Simulation summary

Task: estimate the PET-MAD-S 1.6 (machine-learned potential) result for Au2AlGaGe2Se8 (C2).
Answer: polycrystalline shear modulus in the Voigt-Reuss-Hill approximation 20.34 GPa, Young's modulus (Voigt–Reuss–Hill average) 52.13 GPa, highest phonon frequency at q = 0 for the cell used in the calculation 363.8 1/cm, ΔE_mix vs. I-4 AuGaGeSe4 and I-4 AuAlGeSe4 0.115 meV/atom, Voigt-Reuss-Hill Poisson ratio ν_VRH 0.282 and v_L (polycrystal) 3.328 km s⁻¹